Calculated properties

When an interstitial Pd atom (Pd_i) in GaAl7N8 in No. 8 (chemically ordered alloy, growth conditions giving the lowest formation energy, Δμ(Pd) = -1.05 eV with respect to elemental Pd) is calculated with r²SCAN with HSE06 band edges (remark: a lower state may be missing; an unsure finite-size correction; not checked against measurements), the formation energy with Fermi level at valence band top (charge +4) is 4.08 eV, the formation energy with Fermi level at valence band top (charge +3) is 4.13 eV and the formation energy with Fermi level at valence band top (charge +2) is 4.61 eV.

We ran r²SCAN with HSE06 band edges on an interstitial Mo atom (Mo_i) in hexagonal GeO2 (best-case growth conditions for incorporation, μ_Mo = -1.06 eV with the elemental standard state as zero) (remark: a lower state may be missing; not checked against measurements) and found that its formation energy with Fermi level at valence band top (charge +1) is 0.64 eV.

When Si-site Ir (Ir_Si) in zircon (ZrSiO4) (best-case growth conditions for incorporation, μ_Ir = -0.66 eV and μ_Si = -7.11 eV with the elemental standard states as zero) is calculated with r²SCAN with HSE06 band edges (remark: an unsure finite-size correction; not converged with the cell's size; not checked against measurements), the formation energy with Fermi level at valence band top (charge -5) is 28.02 eV.

When Ir on Ga's site in GaAl3P4 in P-43m (an ordered alloy, in the growth that favours it most, with chemical potentials relative to the elements of -1.21 eV for Ir and -0.42 eV for Ga) is calculated with r²SCAN with HSE06 band edges (remark: an unsure finite-size correction; not checked against measurements), the formation energy with Fermi level at valence band top (charge -3) is 10.05 eV.

We ran r²SCAN+rVV10 with HSE06 band edges + a hydrogenic model with r²SCAN's band mass on Pb-site Au (Au_Pb) in galena (PbS) (best-case growth conditions for incorporation, μ_Au = 0 eV and μ_Pb = -1.16 eV with the elemental standard states as zero) (remark: not checked against measurements) and found that its formation energy with Fermi level at valence band top (charge 0) is 0.95 eV.

When C-site Au (Au_C) in Si2CN4 in No. 41 (μ_i = μ_i(pure element) for every species) is calculated with HSE (remark: not checked against measurements), the formation energy with Fermi level at valence band top (charge 0) is 6.72 eV, the formation energy with Fermi level at valence band top (charge -1) is 8.74 eV, the formation energy with Fermi level at valence band top (charge -2) is 11.98 eV and the formation energy with Fermi level at valence band top (charge -3) is 15.62 eV.

We ran HSE on interstitial Si in Ga7AlAs8 in F-43m (an ordered alloy, with the pure elements as reservoirs) (remark: a lower state may be missing; the guest may have taken a host atom's site; not checked against measurements) and found that its formation energy with Fermi level at valence band top (charge +4) is 2.40 eV.

When an interstitial P atom (P_i) in Zn2SnO4 in No. 91 (best-case growth conditions for incorporation, μ_P = -1.92 eV with the elemental standard state as zero) is calculated with r²SCAN with HSE06 band edges (remark: a lower state may be missing; an unsure finite-size correction; not checked against measurements), the formation energy with Fermi level at valence band top (charge +5) is -7.13 eV, the formation energy with Fermi level at valence band top (charge +3) is -3.24 eV and the formation energy with Fermi level in mid gap is 1.05 eV.

When Sb-site Pd (Pd_Sb) in rhombohedral Sb2Te3 (best-case growth conditions for incorporation, μ_Pd = -0.87 eV and μ_Sb = -0.2 eV with the elemental standard states as zero) is calculated with r²SCAN+rVV10 with HSE06 band edges (remark: an unsure finite-size correction; not checked against measurements), the formation energy with Fermi level at valence band top (charge -1) is 1.01 eV and the formation energy with Fermi level in mid gap is 0.80 eV.

We ran r²SCAN with HSE06 band edges + a polaron self-interaction correction on Hf-site Sc (Sc_Hf) in hafnon (HfSiO4) (best-case growth conditions for incorporation, μ_Sc = -8.22 eV and μ_Hf = -9.45 eV with the elemental standard states as zero) (remark: not checked against measurements) and found that its formation energy with Fermi level at valence band top (charge 0) is 2.14 eV.

When Ba-site Ag (Ag_Ba) in tetragonal BaTiO3 in No. 99 (best-case growth conditions for incorporation, μ_Ag = 0 eV and μ_Ba = -5.78 eV with the elemental standard states as zero) is calculated with r²SCAN with HSE06 band edges (remark: the perfect host is probably unstable at 0 K; not checked against measurements), the formation energy with Fermi level at valence band top (charge +1) is 1.05 eV, the formation energy with Fermi level at valence band top (charge -1) is 2.90 eV and the formation energy with Fermi level in mid gap is 1.25 eV.

When Au on Y's site in YAG (Y3Al5O12) in Ia-3d (with the pure elements as reservoirs) is calculated with HSE (remark: a hybrid suits this metal reservoir poorly; not checked against measurements), the formation energy with Fermi level at valence band top (charge -2) is 18.02 eV.

When Y-site Cd (Cd_Y) in YAl3N4 in No. 8 (ordered alloy, under the most favorable growth conditions for the defect, Δμ_Cd = 0 eV and Δμ_Y = -2.89 eV relative to the elemental phases) is calculated with r²SCAN with HSE06 band edges (remark: the host itself is unstable; the chemical potentials are unsure; not checked against measurements), the formation energy with Fermi level at valence band top (charge +2) is 0.64 eV, the formation energy with Fermi level at valence band top (charge 0) is 1.57 eV, the formation energy with Fermi level at valence band top (charge -1) is 2.79 eV and the formation energy with Fermi level in mid gap is 0.94 eV.

We ran r²SCAN+rVV10 with HSE06 band edges on interstitial W in rhombohedral Bi2Te3 in R-3m (in the growth that favours it most, with chemical potentials relative to the elements of 0 eV for W) (remark: a lower state may be missing; not checked against measurements) and found that its formation energy with Fermi level at valence band top (charge +6) is 1.86 eV, its formation energy with Fermi level at valence band top (charge +5) is 1.67 eV, its formation energy with Fermi level at valence band top (charge +4) is 1.48 eV, its formation energy with Fermi level at valence band top (charge +3) is 1.41 eV, its formation energy with Fermi level at valence band top (charge +2) is 2.11 eV and its formation energy with Fermi level at valence band top (charge +1) is 2.89 eV.

When Te on P's site in zinc-blende AlP in F-43m (in the growth that favours it most, with chemical potentials relative to the elements of -0.95 eV for Te and -1.49 eV for P) is calculated with r²SCAN with HSE06 band edges (remark: not checked against measurements), the formation energy with Fermi level at valence band top (charge +1) is -1.09 eV and the formation energy with Fermi level in mid gap is 0.05 eV.

We ran r²SCAN+rVV10 with HSE06 band edges + a hydrogenic model with r²SCAN's band mass on Cd-site Sc (Sc_Cd) in cubic CdTe (best-case growth conditions for incorporation, μ_Sc = -2.06 eV and μ_Cd = 0 eV with the elemental standard states as zero) (remark: not checked against measurements) and found that its formation energy with Fermi level at valence band top (charge 0) is 1.31 eV.

When interstitial Mo in 2H-WSe2 in P63/mmc (in the growth that favours it most, with chemical potentials relative to the elements of -0.45 eV for Mo) is calculated with r²SCAN+rVV10 with HSE06 band edges (remark: a lower state may be missing; not checked against measurements), the formation energy with Fermi level at valence band top (charge +3) is 3.80 eV, the formation energy with Fermi level at valence band top (charge +2) is 3.92 eV, the formation energy with Fermi level at valence band top (charge 0) is 5.64 eV, the formation energy with Fermi level at valence band top (charge -1) is 6.92 eV, the formation energy with Fermi level at valence band top (charge -2) is 8.57 eV and the formation energy with Fermi level at valence band top (charge -3) is 10.32 eV.

We ran r²SCAN with HSE06 band edges on interstitial Au in Al8SbAs7 in F-43m (an ordered alloy, in the growth that favours it most, with chemical potentials relative to the elements of -0.37 eV for Au) (remark: a lower state may be missing; not checked against measurements) and found that its formation energy with Fermi level at valence band top (charge +1) is 1.43 eV and its formation energy with Fermi level at valence band top (charge -1) is 3.96 eV.

We ran r²SCAN+rVV10 with HSE06 band edges on Mo-site Ir (Ir_Mo) in 3R-MoS2 (best-case growth conditions for incorporation, μ_Ir = -0.39 eV and μ_Mo = -1.77 eV with the elemental standard states as zero) (remark: an unsure finite-size correction; not checked against measurements) and found that its formation energy with Fermi level at valence band top (charge -3) is 6.98 eV.

When Si on S's site in Ge4SeS3 in P-1 (an ordered alloy, on the 2i site with 3 Ge neighbours at a mean 2.44 Å, in the growth that favours it most, with chemical potentials relative to the elements of -1.06 eV for Si and -0.6 eV for S) is calculated with r²SCAN+rVV10 with HSE06 band edges (remark: not checked against measurements), the formation energy with Fermi level at valence band top (charge -2) is 4.44 eV and the formation energy with Fermi level in mid gap is 2.83 eV.